crystal & symmetry & case & theory & remark & result \\
\hline
W & Im-3m, no. 229 & step edge parallel to [0-11] (vicinal tilt toward (100)) between (211) terraces, no reconstruction, monolayer-high, from the (411) vicinal surface with 4.6 Å wide terraces & LDA on rescaled PBEsol geometries & the same calculation in r2SCAN+rVV10 missed its lab check; depends on the convention for the terraces' area, here their perpendicular projection & formation energy per step-edge period 594 meV; E_step per unit length 133.7 meV/Å \\
reaction Mo((CH3)3CN)2(N(CH3)2)2* → Mo((CH3)3CN)(N(CH3)2)2* + (CH3)3CN* on Mo(110) precovered with 14.3 Zn per nm² & - & cell cross-section 1.75 nm^2 & rev-vdW-DF2 & this method missed its lab check on clean surfaces' barriers & Ea from the adsorbed reactant 2.11 eV; transition-state energy relative to the gas-phase reactant 0.93 eV \\
prereaction complex for the ligand exchange MoHCl4(g) + BH3(g) → MoH2Cl3(g) + BH2Cl(g) & - & spin-1/2 state & ωB97X-D3(BJ) (ωB97X-V for some structures) & - & S − ΣS(free reactants) at 298 K, 1 bar -160.3 J/(mol K) \\
one additional S atom incorporated in an amorphous MoN matrix & - & mean across simulation boxes, uncorrected for zero-point motion & DFT-r2SCAN & not checked against measurements; a most stable site has a host atom moved to another place, and a lower one may have been missed; a cell of the glass isn't fully settled; a learned potential made the glass & energy of solution per solute atom at the most favorable site with respect to gas-phase triplet S2 -1.31 eV \\
gaseous BCl3(NMe3) & - & name: trichloro(trimethylamine)boron & binary-encounter-Bethe (BEB) theory on G0W0 levels//ωB97X-D3(BJ) & not checked against measurements & E(σ_max) for electron-impact ionization 71 eV \\
Si-I & - & Ce(Si) & DD-RSH-CAM & not converged with the cell's size; a charge may not be stable; not checked against measurements & relaxation energy E_rel (hole capture, initial charge 0) 0.17 eV; lower bound on the Huang–Rhys factor S for hole capture in charge state 0 5.8; classical hole capture barrier from the configuration coordinate diagram (initial charge 0) 0.26 eV; peak photon energy emitted if hole capture by the 0 charge state is radiative 0.41 eV \\
hexagonal BN & - & (Mg(B)–B(N)) defect complex, at the measured lattice, charge +1, atom: B with 2 N at 1.45 to 1.46 Å, 1.5 Å from the defect & DFT-r2SCAN & the vacancy's electrons may be shared out unevenly & B Bader charge q (ground state) 1.19 e; Bader charge difference Δq of B (defective minus pristine crystal) -1.03 e \\
a-InGaO (In:Ga = 1:2) & - & Ga atom (bonded to 4 O; 3.15 Å from the defect) at an O vacancy holding two H (charge +2; as one H on metal and a hydroxyl; the missing O was bonded to 3 Ga; nearest metals Ga at 1.8 Å, Ga at 2.3 Å, Ga at 2.7 Å, Ga at 3.0 Å and Ga at 3.0 Å) & DFT-r2SCAN & not checked against measurements; a learned potential made the glass; without the cell's charged background, about 0.2 eV higher per unit of positive charge; with the core hole its sign may differ & initial-state Ga 1s core-level binding energy shift relative to the Ga average in the defect-free film -0.30 eV; initial-state Ga 1s core-level binding energy shift relative to the same atom in the defect-free structure -0.10 eV \\
a-InGaO (In:Ga = 2:1) & - & O atom (bonded to 1 In and 3 Ga; to 3 Ga without the defect; 3.64 Å from the defect) at an O vacancy holding one H (charge -1; as H on metal; the missing O was bonded to 2 In and 2 Ga; nearest metals In at 1.6 Å, In at 2.0 Å, Ga at 2.2 Å, Ga at 3.0 Å and Ga at 3.3 Å) & DFT-r2SCAN & not checked against measurements; a learned potential made the glass; it may ionize in a larger cell; metals trap two of the electrons, and in HSE06 such forms are almost never as stable as charge +1; includes a lasting rearrangement of the glass; without the cell's charged background, about 0.2 eV higher per unit of positive charge; with the core hole its sign may differ & initial-state O 1s core-level binding energy shift relative to the O average in the defect-free film 0.67 eV; initial-state O 1s core-level binding energy shift relative to the same atom in the defect-free structure 0.00 eV \\
A-type La2O3 & - & (V(O)–Sr(La)) defect complex, most stable geometry for each charge state & DD-r2SCAN & not checked against measurements & algebraically smallest eigenvalue of Pij, the elastic dipole tensor, in the +1 charge state with EF at the valence-band edge (positive if the crystal expands) 0.4 eV; intermediate principal component of the defect elastic dipole in charge state +1, Fermi energy at the valence-band maximum, positive for a defect that expands the host 0.4 eV; P1 in the +1 charge state for EF = Ev (elastic dipole principal values ordered P1 ≥ P2 ≥ P3, positive for dilatation of the crystal) 0.7 eV \\
Ni3Al & Pm-3m, no. 221 & Cu3Au-type (L1_2), tensile loading in the [110] direction, zero transverse and shear stresses & DFT-r2SCAN & - & Cauchy stress at 1% tensile strain 2.48 GPa; Cauchy stress at 2.5% tensile strain 5.70 GPa; Cauchy stress at 5% tensile strain 9.85 GPa; Cauchy stress at 6.2% tensile strain 11.3 GPa; Cauchy stress at 7.5% tensile strain 12.0 GPa; Cauchy stress at 8% tensile strain 12.1 GPa \\
polar orthorhombic (Pca21) HfO2 with Sr on 3.12% of the cation sites and W on 3.12% of the cation sites & - & stress-free, one quasi-random Hf30SrWO64 cell & r2SCAN+rVV10 & - & average Z*_Born(Sr) 2.65 e; average Z*_Born(Hf) 5.22 e; average Z*_Born(W) 6.65 e; average Z*_Born(O) -2.59 e \\
bare wurtzite ZnO(10-10) & - & N atom (in C2H6N; bonded to 2 C, and to 2 Zn of the surface) of the adsorbed product of the step Zr(NMe2)4 → Zr(NMe2)3* + NMe2*, coverage 0.75 per nm² & r2SCAN on r2SCAN+rVV10 geometries & the product may have lower forms & ground-state QTAIM charge of N -1.23 e; final-state Bader charge of N, including the core-hole charge -1.18 e; change in adsorbate Bader electron population from the ground state to the core-hole state (overestimates electron transfer) 0.35 \\
gas-phase protolysis Co(Me-amd)2 + N2H4 → Co(Me-amd)(NH2NH) + HMe-amd & - & HMe-amd: N,N'-dimethylacetamidine, Me-amd: N,N'-dimethylacetamidinate & ωB97M-V//ωB97X-D3(BJ) & this method missed its lab check on activation energies; the saddle lies below the separated products & ΔH‡(298 K) from separated reactants on the quartet surface -27.3 kJ/mol \\
OH-terminated amorphous SiO2 (4.1 OH/nm²) & - & reaction O-H* + O-AlBr2* → (O)2AlBr* + HBr (later ligand exchange; following O-H* + AlBr3 → O-AlBr2* + HBr; the grafted Al is bonded to one O and one OH of the surface), periodic surface cell, 1.45 nm² & RPBE//r2SCAN+rVV10 & not checked against measurements; one patch of a glass that a learned potential made & ΔE_rxn (separated products, best site found) 1.25 eV \\
4H-SiC & - & (F(i)–Si(C)) defect complex, most stable geometry for each charge state & DFT-r2SCAN & not checked against measurements & relaxation volume in charge state +1 with the Fermi level at the valence band maximum 22.8 Å^3; relaxation volume for q = +1, EF at the CBM 23.2 Å^3; strain derivative of the defect formation energy, dE_f/dε, for biaxial tension in the (001) plane, q = +1, EF at the VBM -521 meV/%; strain derivative of the defect formation energy for uniaxial stress along [100] (tensile strain positive), charge state +1, EF at the VBM, minimum over defect orientations -222 meV/%; strain coefficient of the formation energy (tension positive) for uniaxial loading along [100] with free lateral relaxation, most positive over orientations, charge +1, Fermi level at EV -202 meV/% \\